Ag2 Ge1 S2 Se2 Sr1 (space group C2, monoclinic) was studied in PBEsol (remark: doubtful: the gap is so narrow that the bands may be crossed or inverted), where its calculated direct band gap equals 0.076 eV.

Within HSE03, L11 PtCu (space group R-3m) is found to have an average volume per atom of 14 A^3/atom.

Ba1 Na2 S2 Se2 Sn1 (space group C2, monoclinic) was studied in PBEsol, where its density ρ equals 3.947 g/cm^3, its avg. NN distance r$_{NN}$ equals 2.619 Å, its cell length a equals 10.87 Å, its unit cell dimension b equals 7.423 Å, its lattice constant c equals 7.431 Å and its lattice angle β of the conventional cell equals 132.7 deg.

Sn2CuO2Cl2 (space group C2/m) was studied in rVV10, where its average volume per atom equals 19 A^3/atom.

Within PBEsol, Cu1 Lu1 O2 (space group P6$_3$/mmc, hexagonal) (remark: without LO-TO splitting) is found to have a highest phonon wavenumber at q = 0 (without LO–TO splitting) of 738 1/cm.

Within HSE06, Cd3 S2 Te2 Zn1 (space group P3m1, trigonal) (at p = 1.5 GPa) is found to have a calculated direct band gap of 0.989 eV.

Within r2SCAN, Sn6 Zr1 (space group Fm$\bar{3}$m, cubic) is found to have an average volume per atom of 27 A^3/atom.

Within PBEsol, Li1 S2 Y1 (space group I4$_1$/amd, tetragonal) (under biaxial strain of +0.8% in the (001) plane) is found to have an ε(0) of 21.

Within MS-B86bl, Si4C3Ge (space group Pmm2) (+1% biaxial strain in the (001) plane) is found to have a density of electronic states g(E) within roughly 0.2 eV on either side of the Fermi level of 0.096 states/eV per atom and an avg. in-plane stress (+ = tension) of 2.997 GPa.

In4P3Sb (space group Pmm2) was studied in HISS+SOC (remark: doubtful), where its hole effective mass (harmonic mean over directions) equals 0.167 m₀.

Fe4 Nb1 Sc1 (space group F$\bar{4}$3m, cubic) was studied in r2SCAN, where its density of electronic states g(E) within roughly 0.2 eV on either side of the Fermi level equals 0.653 states/eV per atom, its spin polarization around the Fermi energy equals 11.70 % and its highest spin magnetic moment among all atomic sites equals 2.473 μ_B.

Ge1 Ni1 Pt1 Si1 (space group Pmn2$_1$, orthorhombic) was studied in HSE06, where its average volume per atom equals 14 A^3/atom.

Ga1 Ir1 Li1 Nb1 (space group F$\bar{4}$3m, cubic) was studied in PBEsol+DMFT, where its long-time d-shell moment in the paramagnet (maximum over sites) equals 0.062 μ_B and its maximum short-time (τ = 0) d-shell moment equals 1.710 μ_B.

ditantalum pentoxide (space group Cmmm, orthorhombic) (under biaxial strain of +1% in the (001) plane) was studied in PBEsol, where its cell length a equals 3.884 Å, its unit cell dimension b equals 13.15 Å, its lattice constant c equals 3.861 Å, its density ρ equals 7.443 g/cm^3, its avg. NN distance r$_{NN}$ equals 1.949 Å and its minimum first-shell distance around Ta equals 1.921 Å. In experiments on unstrained Ta2O5 (rhombic), the density is 8.2 g/cm³.

O1 Sn1 Zr3 (space group Pm$\bar{3}$m, cubic) was studied in SCAN+rVV10, where its density of electronic states g(E) within roughly 0.2 eV on either side of the Fermi level equals 1.332 states/eV per atom.

N4 V1 W3 (space group Pm, monoclinic) was studied in PET-MAD-S 1.6 (machine-learned potential), where its ΔH$_f$ equals -0.5 eV per atom.

Sc2Zr2O7 (space group Fd-3m) was studied in r2SCAN (remark: doubtful), where its hole effective mass (harmonic mean over directions) equals 1.134 m₀.

Cd2 Mg1 Se4 Zn1 (space group Amm2, orthorhombic) was studied in PBEsol, where its lowest optical-branch frequency at the BZ center (negative for an imaginary mode) equals 35.07 1/cm.

Ag1 C8 Cu1 N8 Ni2 (space group Amm2, orthorhombic) was studied in CAM-B3LYP, where its net magnetization equals 0.0 Bohr magnetons per atom.

Ag3VTe4 (space group P-43m) (+2% biaxial strain in the (110) plane, other dimensions held) was studied in HISS, where its lowest optical-branch frequency at the BZ center (negative for an imaginary mode) equals 35.87 1/cm.

Within r2SCAN, LaY4Au (space group P4/mmm) is found to have an average volume per atom of 31 A^3/atom.

Au5 Ta1 (space group P4/mmm, tetragonal) was studied in HSE06 (remark: without LO-TO splitting), where its highest phonon wavenumber at q = 0 (without LO–TO splitting) equals 167 1/cm.

cubic gallium monoarsenide was studied in rSCAN, where its calculated E$_{gap}$ equals 0.9 eV. Experimentally, it has a band gap of 1.43 eV (bulk).

Hf1 O6 Ti1 Zn2 (space group R3, rhombohedral) was studied in r2SCAN, where its average volume per atom equals 11 A^3/atom.